First-principles data

## Hf2Nb3Ni6Ir9 (R-3m)
r2SCAN results
volume: 14.1 Å³/atom

## IrVO4 (Pnc2)
r2SCAN+rVV10 results
net magnetic moment: 0.00 μB/atom

## SrPtIn2 (Cmcm)
r2SCAN results
theoretical band gap: 0.00 eV

## double perovskite Ca2CrReO6
r2SCAN results
formation energy: -2.60 eV/atom